Computed values

Task: estimate the r2SCAN+rVV10 on r2SCAN geometries result for Ir_i in amorphous ZrSiO$_4$ (q = 0, ensemble mean over amorphous models, lowest-energy site in each) (remark: not checked against measurements; a learned potential made the glass).
Answer: solution energy with bulk iridium as the reference state 3.48 eV and solution energy with a gas-phase Ir atom as reference -4.09 eV

Task: estimate the DD-PBE0 on HSE06 geometries result for a lutetium–lutetium defect pair (LuHf–LuHf) in monoclinic hafnium(IV) oxide (charge -1, spin 1/2, about C1 symmetry, nucleus: Lu with 7 O at 2.15 to 2.32 Å, part of the defect, 2.3 Å from the atom with the most spin) (remark: this charge is never the stable one; the isotropic part lacks core polarization).
Answer: Fermi contact hyperfine coupling of ¹⁷⁵Lu -28.8 MHz and anisotropic ¹⁷⁵Lu hyperfine constant b (A∥ = a + 2b) -0.67 MHz